Calculated properties

[revTPSS] ScTiN (space group P4/nmm): formation energy from the elements = -1.34 eV atom⁻¹
[r²SCAN+rVV10] PdLiH (space group P4/mmm, no. 123), face: (0 0 1) (remark: with most of the surface rearranged): average surface energy of the equilibrium crystal shape = 0.93 J/m2, relative area of the most exposed facet family in the Wulff construction = 51 %, degree of flatness of the equilibrium particle shape = 1, elongation of the equilibrium crystal habit = 1.16, sphericity (Wulff construction) = 0.96, formation energy of a 5 nm nanoparticle = -0.314 eV atom⁻¹
[r2SCAN] Sc₆NaSiBr₁₂ (space group R3̄, no. 148): formation energy from the elements = -1.76 eV atom⁻¹
[r²SCAN+U] SnTi₃Mn₂O₁₂ (space group Cmmm, no. 65): theoretical energy band gap = 1.00 eV
[r2SCAN] TiScN₂ (space group Fd3̄m, no. 227), element: H: average binding energy per H atom in the voids = -0.82 eV, volumetric strain ΔV/V0 due to filling with H = 36.2 %
[r2SCAN] RuNi₂Fe₂Mn₃Zr₄ (space group Amm2, no. 38): shear elastic modulus = 68 GPa, modulus of elasticity = 172 GPa
[r²SCAN+rVV10] Nb₂In₃O₄ (space group R3̄m, no. 166): net magnetic moment μ = 0.00 μB per atom
[r2SCAN] AlLiGe₂P₄(001) (space group I4̄, no. 82): γ_surf = 0.76 J/m2
[HSE06] Al₂Ba₂GeO₃ (space group R32, no. 155): theoretical lowest direct bandgap = 2.06 eV, theoretical Eg^SOC = 1.98 eV
[r2SCAN] SnBe₂SiN₄ (space group Pc, no. 7): net magnetic moment μ = 0.00 μB per atom
[r2SCAN] Li2Sn2Te3 (space group P-3m1): shear elastic modulus = 21 GPa, modulus of elasticity = 52 GPa
[r2SCAN] AgY₂Se (space group Cmcm, no. 63): shear elastic modulus = 33 GPa, modulus of elasticity = 86 GPa
[r2SCAN] Os₁₂CsSi₁₀As₂ (space group P4/mmm, no. 123): mass per unit volume = 12.49 g/cm^3, energy relative to competing phases = 72 meV atom⁻¹, atomization energy per atom = 6.32 eV atom⁻¹, total density of states (TDOS) at EF = 0.33 per eV per atom
[r2SCAN] Au₆Pd₅Mg (space group P3̄m1, no. 164): net magnetic moment μ = 0.00 μB per atom
[r2SCAN] La2IrI2 (space group P-3m1), (0001) surface, slab: large: meta-GGA (r2SCAN) adsorption energy for *H = -0.42 eV, r2SCAN-calculated adsorption energy E_ads for CO = -0.02 eV, r2SCAN adsorption energy of H relative to that of CO = -0.40 eV
[r²SCAN+rVV10] Eu₂La (space group R3̄m, no. 166): V/N = 39.5 Å³/atom